DFT results

Crystal	Space group	Case	Method	Remark	Result
W(NtBu)2(NMe2)2 adsorbed on bare NiSi(010), in the setting Pnma, whose b is the shortest axis	-	molecular adsorption, coverage 0.44 nm⁻²	r2SCAN+rVV10	partly dissociated, with a bond stretched by over 18%; the thin slab distorts; the surface is metastable, as it has a lower form	total Bader charge summed over the adsorbate atoms, net of nuclear charge -1.29 e; adsorbate-induced work-function shift, Δφ -1.18 eV
adsorbed H2 on alpha-cristobalite SiO2(101), 4.9 single SiOH/nm²	-	molecular adsorption, coverage 0.61 nm⁻²	HSE06-D3//r2SCAN+rVV10	the same calculation in r2SCAN+rVV10 missed its lab check	adsorption energy E_ads (negative = exothermic) -0.08 eV
pristine C54-TiSi2(001)	-	reaction MoCp2H2 → C10H11Mo* + H* (by C-H scission, with further changes of bonds; MoCp2H2 = bis(cyclopentadienyl)dihydridomolybdenum), in-plane cell area 1.57 nm²	r2SCAN+rVV10	this method missed its lab check on barriers; a higher saddle may lie on the way; the adsorbed molecule has a nearly broken bond; the slab has a lower form	activation barrier from the adsorbed state 0.43 eV
the reaction C2H4* → CH2CH* + H* on Ir(211)	-	-	rev-vdW-DF2	this method missed its lab check	reaction barrier measured from the adsorbed reactant 0.27 eV; apparent activation barrier, referenced to the gas-phase reactant -1.74 eV
indium gallium zinc oxide	R3m, no. 160	chromium at the gallium position, ordered cell, q = +1, 2 unpaired spins, no phonon-electron scattering, n_def = 1e20 cm⁻³, isotropic average	HSE06 (partly with r2SCAN force constants) + T-matrix and Boltzmann transport	the same calculation in r2SCAN missed its lab check on dopants that give free carriers; the defect's scattering is probably a little low; leaves out scattering by the defect's spin or reorientation; the real, disordered material conducts heat much less well	lattice thermal conductivity κ_L at 200 K 42.0 W/(m·K); lattice thermal conductivity κ_L at 400 K 17.2 W/(m·K); lattice thermal conductivity κ_L at 600 K 10.8 W/(m·K)
t-zirconia	-	silicon interstitial	r2SCAN with HSE06 band edges	a further charge may be stable; a lower state may be missing	maximum stable charge state 4 e
amorphous In-Zn oxide (In:Zn = 1:3)	-	O atom (neighbours Zn at 1.88 Å (which has 4 O), Zn at 2.02 Å (5 O), Zn at 2.06 Å (4 O), In at 2.32 Å (4 O); 3.4 Å from the defect) at an O vacancy (charge 0; the missing O was bonded to 1 In and 3 Zn; nearest metals Zn at 1.7 Å, In at 1.9 Å, Zn at 1.9 Å, Zn at 2.2 Å and Zn at 3.0 Å), 1 eV broadening, energy scale calibrated to ZnO's measured peak	r2SCAN with half a core hole	such values missed their lab check; a learned potential made the glass; it may ionize in a larger cell	O K-edge XANES onset energy at σ = 0.25 Mb 530.97 eV; O K-edge XAS centroid (528–548 eV) 538.62 eV; photon energy of the 1st of 3 absorption maxima at the oxygen K edge 534.6 eV; O K-edge XAS peak position (peak 2 of 3) 536.4 eV; O K-edge absorption peak energy (3rd of 3 peaks) 540.3 eV
amorphous HfO2 with 6.7 OH/nm²	-	reaction [C6H13S]* + HfCl4 → Cl* + [C6H13S]HfCl3 at a full inhibitor layer of hexanethiol (bound by HexSH + OH* → C6H13S* + H2O; 4.2 per nm²), less one molecule per cell,, in-plane cell area 1.19 nm²	ωB97M-V//r2SCAN+rVV10	not checked against measurements; in the adsorbed product the ligand only bridges to the surface; one patch of a glass that a learned potential made	reaction energy before product desorption, relative to the separated reactants -1.48 eV
aqueous reaction Si(NH2)(OH)2-NHSiH3 + HF2⁻ (Si–N scission, SiN_x cluster model)	-	3 added explicit waters, c(etchant) = 1 mol/L, along the associative path	LC-ωPBE-D3(BJ)/SMD//B3LYP-D4	this method missed its lab check	G(product complex) − G(separated reactants) at 25 °C -42.3 kJ/mol
NiAs-type platinum monobismuthide	P6_3/mmc, no. 194	crystal structure from r2SCAN	HSE06 + Boltzmann transport with a constant relaxation time	the same calculation in r2SCAN missed its lab check on Hall coefficients for a constant mean free path	ordinary low-field Hall coefficient R_H for B ∥ a at 295 K (negative for electrons) -0.823 ×10⁻¹⁰ m³/C; ordinary Hall resistivity per unit field ρ_H/B at 295 K for weak B along c (negative for electron-like conduction) -1.03 ×10⁻¹⁰ m³/C; ordinary Hall coefficient R_0 in the weak-field limit at 295 K, averaged over directions (negative for electron-like carriers) -0.892 ×10⁻¹⁰ m³/C
C	Fd-3m	N on C's site, charge 0, C3v symmetry	HSE06 at r2SCAN's lattice	-	mean N–C distance (defect N to 3 C neighbours) 1.470 Å
the gas-phase dissociation BeI2⁻ → BeI + I⁻	-	-	ωB97M-V//ωB97X-D3(BJ)	not checked against measurements	fragmentation energy at 0 K 1.70 eV